According to HSE06 on r2SCAN geometries, a Ga atom (bonded to 4 O at 1.80 to 1.85 Å) (the higher in coupling of 2 such) in amorphous form of InGaZnO4 (no defects, quench #5) (remark: such values missed their lab check; a learned potential made the glass) has a ⁷¹Ga quadrupole coupling constant (C_Q) of 15.1 MHz.
At the r2SCAN level, a Ga atom (neighbours O at 1.84, 1.88 and 1.93 Å; H at 1.59 Å; nearest metal Zn at 3.02 Å; 1.59 Å from the defect) at interstitial H (charge -1; as H on metal; nearest metals Ga at 1.6 Å, In at 2.2 Å, Zn at 2.5 Å, In at 3.4 Å and Ga at 3.5 Å) in amorphous mixed oxide of indium, gallium and zinc in the atomic proportions 1:1:4 (remark: such values missed their lab check; a learned potential made the glass; usually not the lowest form at this charge; includes a lasting rearrangement of the glass) shows a ⁷¹Ga quadrupole coupling constant (C_Q) of 29.0 MHz and an electric field gradient asymmetry parameter of 0.66.
According to LAK on r2SCAN geometries, a Ga atom (bonded to 5 O; to 4 O without the defect; 3.41 Å from the defect) at an O vacancy holding two H (charge 0; as two H on metals; the missing O was bonded to 3 Ga; nearest metals Ga at 1.6 Å, Ga at 1.8 Å, Ga at 2.7 Å, Ga at 2.8 Å and Ga at 3.4 Å) in amorphous form of Ga2O3 (remark: such values missed their lab check; a learned potential made the glass) has a ⁷¹Ga quadrupole coupling constant (C_Q) of 20.1 MHz.
According to HSE06 on r2SCAN geometries, a Ga atom (bonded to 5 O; to 4 O without the defect; 3.03 Å from the defect) at an O vacancy holding two H (charge 0; as two H on metals; the missing O was bonded to 2 In, 1 Ga and 1 Zn; nearest metals In at 2.1 Å, In at 2.1 Å, Ga at 2.3 Å, Zn at 2.8 Å and Ga at 3.3 Å) in amorphous mixed oxide of indium, gallium and zinc in the atomic proportions 3:1:2 (remark: such values missed their lab check; a learned potential made the glass; includes a lasting rearrangement of the glass) has a ⁷¹Ga quadrupole coupling constant (C_Q) of 23.2 MHz.
According to LAK on r2SCAN geometries, a Ga atom (bonded to 4 O at 1.79 to 1.89 Å) in amorphous mixed oxide of indium, gallium and zinc in the atomic proportions 4:2:3 (no defects, quench #1) (remark: such values missed their lab check; a learned potential made the glass) has a ⁷¹Ga quadrupole coupling constant (C_Q) of 15.8 MHz.
According to HSE06 on r2SCAN geometries, a Ga atom (bonded to 4 O; 3.32 Å from the defect) at an O vacancy holding one H (charge +1; as H on metal; the missing O was bonded to 2 Ga and 1 Zn; nearest metals Ga at 1.7 Å, Zn at 1.9 Å, Ga at 2.1 Å, Ga at 2.9 Å and In at 3.5 Å) in amorphous In-Ga-Zn oxide (In:Ga:Zn = 1:3:2) (remark: such values missed their lab check; a learned potential made the glass) has a ⁷¹Ga quadrupole coupling constant (C_Q) of 17.7 MHz.
At the HSE06 on r2SCAN geometries level, a Ga atom (bonded to 4 O; 2.55 Å from the defect) (the lower in coupling of 2 such) at interstitial H (charge +1; as a hydroxyl; nearest metals Ga at 2.5 Å, Ga at 2.5 Å, In at 2.6 Å, Ga at 2.9 Å and Ga at 3.3 Å) in amorphous mixed oxide of indium, gallium and zinc in the atomic proportions 1:2:1 (remark: such values missed their lab check; a learned potential made the glass) shows a ⁷¹Ga quadrupole coupling constant (C_Q) of -17.7 MHz.
According to HSE06 on r2SCAN geometries, a Ga atom (bonded to 4 O; 2.46 Å from the defect) at interstitial H (charge +1; as a hydroxyl; nearest metals Ga at 2.5 Å, Ga at 2.5 Å, Zn at 2.6 Å, Zn at 2.9 Å and Ga at 3.1 Å) in gallium zinc oxide (amorphous, 5 Ga per 1 Zn) (remark: such values missed their lab check; a learned potential made the glass) has a ⁷¹Ga quadrupole coupling constant (C_Q) of -26.4 MHz.
According to HSE06 on r2SCAN geometries, a Ga atom (bonded to 4 O; 3.47 Å from the defect) at an O vacancy (charge +2; the missing O was bonded to 2 In and 1 Ga; nearest metals In at 2.2 Å, In at 2.2 Å, Ga at 2.3 Å, Ga at 3.5 Å and Ga at 3.5 Å) in indium gallium oxide (amorphous, 1 In per 1 Ga) (remark: such values missed their lab check; a learned potential made the glass) has a ⁷¹Ga quadrupole coupling constant (C_Q) of 10.3 MHz.
At the r2SCAN level, a Ga atom (bonded to 5 O; 2.70 Å from the defect) at interstitial H (charge -1; as a hydroxyl; nearest metals Ga at 2.3 Å, Ga at 2.6 Å, Ga at 2.7 Å, In at 2.8 Å and Ga at 3.1 Å) in amorphous In-Ga oxide (In:Ga = 1:2) (remark: such values missed their lab check; a learned potential made the glass; metals trap two of the electrons, and in HSE06 such forms are almost never as stable as charge +1; includes a lasting rearrangement of the glass) shows a ⁷¹Ga quadrupole coupling constant (C_Q) of -16.2 MHz and an electric field gradient asymmetry parameter of 0.30.
According to HSE06 on r2SCAN geometries, a Ga atom (bonded to 4 O; 3.75 Å from the defect) at interstitial H (charge +1; as a hydroxyl; nearest metals Zn at 2.4 Å, Zn at 2.4 Å, In at 2.6 Å, Zn at 2.8 Å and Zn at 2.9 Å) in amorphous In-Ga-Zn oxide (In:Ga:Zn = 3:1:1) (remark: such values missed their lab check; a learned potential made the glass) has a ⁷¹Ga quadrupole coupling constant (C_Q) of -25.4 MHz.
According to LAK on r2SCAN geometries, a Ga atom (bonded to 5 O; 2.55 Å from the defect) at interstitial H (charge +1; as a hydroxyl; nearest metals Ga at 2.4 Å, Zn at 2.5 Å, Ga at 2.5 Å, Ga at 2.8 Å and In at 2.9 Å) in amorphous mixed oxide of indium, gallium and zinc in the atomic proportions 2:2:1 (remark: such values missed their lab check; a learned potential made the glass; includes a lasting rearrangement of the glass) has a ⁷¹Ga quadrupole coupling constant (C_Q) of 15.5 MHz.
According to r2SCAN, a Ga atom (bonded to 5 O; 3.97 Å from the defect) at an O vacancy holding two H (charge 0; as two H on metals; the missing O was bonded to 2 In and 1 Zn; nearest metals In at 2.0 Å, Zn at 2.3 Å, In at 2.4 Å, Ga at 2.8 Å and Ga at 3.4 Å) in amorphous mixed oxide of indium, gallium and zinc in the atomic proportions 3:2:1 (remark: such values missed their lab check; a learned potential made the glass) has a ⁷¹Ga quadrupole coupling constant (C_Q) of 11.8 MHz and an electric field gradient asymmetry parameter of 0.78.
At the LAK on r2SCAN geometries level, a Ga atom (bonded to 4 O; 3.70 Å from the defect) at interstitial H (charge -1; as H on metal; nearest metals In at 1.8 Å, In at 2.1 Å, In at 2.9 Å, In at 2.9 Å and In at 3.2 Å) in amorphous mixed oxide of indium, gallium and zinc in the atomic proportions 10:1:1 (remark: such values missed their lab check; a learned potential made the glass; usually not the lowest form at this charge) shows a ⁷¹Ga quadrupole coupling constant (C_Q) of -9.9 MHz.
According to LAK on r2SCAN geometries, a Ga atom (bonded to 4 O; 3.07 Å from the defect) at an O vacancy (charge +2; the missing O was bonded to 1 In and 2 Ga; nearest metals Ga at 2.6 Å, In at 2.7 Å, Ga at 3.1 Å, Ga at 3.3 Å and Zn at 3.4 Å) in amorphous mixed oxide of indium, gallium and zinc in the atomic proportions 1:4:1 (remark: such values missed their lab check; a learned potential made the glass; includes a lasting rearrangement of the glass) has a ⁷¹Ga quadrupole coupling constant (C_Q) of 11.9 MHz.
At the LAK on r2SCAN geometries level, a Ga atom (bonded to 4 O; 4.00 Å from the defect) at an O vacancy (charge 0; the missing O was bonded to 1 Ga and 3 Zn; nearest metals Zn at 1.5 Å, Ga at 1.7 Å, Zn at 1.8 Å, Zn at 2.5 Å and Ga at 3.3 Å) in gallium zinc oxide (amorphous, 1 Ga per 1 Zn) (remark: such values missed their lab check; a learned potential made the glass; the sign means little, as η is near 1) shows a ⁷¹Ga quadrupole coupling constant (C_Q) of -3.9 MHz.